First-principles data

* cubic C (Fd-3m), substitutional Nb, charge -1, spin 1, about Td symmetry, nucleus: C with 4 C at 1.52 to 1.55 Å, 3.94 Å from the atom with the most spin, mean of 12 alike: DD-PBE0 on HSE06 geometries isotropic HFCC for ¹³C 1.26 MHz, anisotropic ¹³C HFC A_aniso (A∥ = A_iso + 2A_aniso) 0.44 MHz, spin-up minus spin-down electron count in the atom's Voronoi cell 0.005 electrons
* *HCOOH → *CHOH + *O on Rh(211) predosed with chlorine to 5.6 atoms nm⁻², slab cell with a surface area of 1.07 nm²: RPBE//rev-vdW-DF2 (remark: not checked against measurements) reaction energy at infinite separation of the adsorbed species 1.32 eV
* a-InGaZnO (In:Ga:Zn = 10:1:1), Zn atom (neighbours O at 1.89, 1.98, 1.99 and 1.99 Å; nearest metal In at 3.03 Å), quenched sample no. 7, free of defects: HSE06 ΔSCF on r²SCAN geometries (remark: not checked against measurements; a learned potential made the glass) Zn 2p BE shift vs. mean Zn BE of the defect-free film 0.34 eV
* initially bare Cu(111), then modified (added F: 9.1 per nm²), recoil ejection of F from the surface, kick along the outward normal to the F atom, which has 3 F-Cu bonds to the surface and is outermost, 0.66 nm² cell at 0 K: RPBE on r²SCAN geometries (remark: the same calculation in r2SCAN missed its lab check on differences between elements' cohesive energies) unrelaxed removal energy of neutral F (all atoms fixed) 3.30 eV
* bare Mo(110), C atom (bonded to 2 H, N and C; one of 4 alike) of intact adsorbed Hf(NEtMe)4, coverage 0.65 per nm²: PBEsol ΔSCF on r²SCAN+rVV10 geometries (remark: not checked against measurements) core-level C 1s binding-energy shift (relative to C bonded to 2 H, N and C in gaseous Hf(NEtMe)4, after adding the adsorbate-free surface's work function) -0.54 eV
* P21/c ZrO2 with 3.12% of the cations replaced by Si and 3.12% by Sn, relaxed lattice parameters and positions (zero stress), one Zr30SiSnO64 SQS, no configurational averaging: r²SCAN+rVV10 Si effective coordination number 4.0, d_mean(Si), bond length 1.669 angstrom, Zr effective coordination number 6.6, d_mean(Zr), bond length 2.136 angstrom, Sn effective coordination number 6.0, d_mean(Sn), bond length 2.086 angstrom
* hexagonal La2O3, interstitial Mn atom, at the chemical-potential limit giving the lowest formation energy, Δμ(Mn) = 0 eV (elemental reference): r²SCAN with HSE06 band edges (remark: a lower state may be missing; not checked against measurements) formation energy E_f of the defect with charge +3 for a Fermi level at the top of the valence band -5.70 eV, formation energy E_f of the defect with charge +2 for a Fermi level at the top of the valence band -3.55 eV, formation energy E_f of the defect with charge +1 for a Fermi level at the top of the valence band 0.25 eV, formation energy E_f of the defect with charge 0 for a Fermi level at the top of the valence band 4.67 eV, formation energy E_f of the defect with charge -1 for a Fermi level at the top of the valence band 8.80 eV, formation energy E_f of the defect with charge -2 for a Fermi level at the top of the valence band 13.51 eV
* isolated Hf adatom on Ni(111) at an A step (square microfacet): RPBE d(Ni)_min at the bottom of the step 2.45 angstrom, Bader charge at the step's foot 1.25 e, magnitude of the Hirshfeld spin moment at the step's foot 0.23 μB
* bare monoclinic HfO2(001), N atom (bonded to N and O) of intact adsorbed N2O, coverage 0.95 per nm²: r²SCAN on r²SCAN+rVV10 geometries (remark: the surface is metastable, as it has a lower form; less sure, as electrons probably drifted into a level that the hole pulls down) q_Bader(N) with the core hole (hole charge included) -0.14 e, ΔN_Bader of the adsorbate (core-hole state minus ground state, overestimates charge transfer) 0.51
* the gas-phase reaction Ru(cyclo[CHCHCHCHN])(EtCp) + Si(NH2)4 → Ru(cyclo[CHCHCHCHN])(NH2) + Si(NH2)3(cyclo[C(CH2CH3)CHCHCHCH]), second reactant: a molecular model of an amino group; surface modeled: silicon nitride: ωB97X-D3(BJ) TS entropy at 298 K and 1 bar relative to separated reactants (singlet pathway, step 2 of 2) -203.0 J/(mol K), zero-point vibrational energy (ZPVE) of the transition state relative to the separated reactants for singlet step 2 of 2 6.5 kJ mol⁻¹
* β-Si3N4(0001) terminated with 6.0 NH2/nm² and 6.0 NH/nm², etch step (*N)2SiF2 + HBr(g) → (*N)SiBrF2 + *NH (HBr breaking the Si-N back bond; once the site has reacted with 1 HF; the site also has a dative bond to *NH2), 1.50 nm² slab cell: ωB97M-V//r²SCAN+rVV10 (remark: not checked against measurements; other bonds change too) reaction energy relative to the separated reactants, at the most favorable site found -0.90 eV
* aqueous HF-assisted peracetic acid oxidation of the Si-H bond of SiH2(GeH3)-H, a cluster model for SiGe, multi-step oxidation pathway, 3 extra explicit waters, 1 mol L⁻¹ pre-associated etchant: PBE0-D3(BJ)/SMD//B3LYP-D4 (remark: this method missed its lab check; no saddle was found, so a constrained structure stands in for it; in ωB97M-V/SMD it lies below a neighboring minimum, so is no barrier from that side) relative Gibbs energy of TS1 (Si-O bond forming and H transfer, 25 °C, separated reactants taken as zero) 94.7 kJ mol⁻¹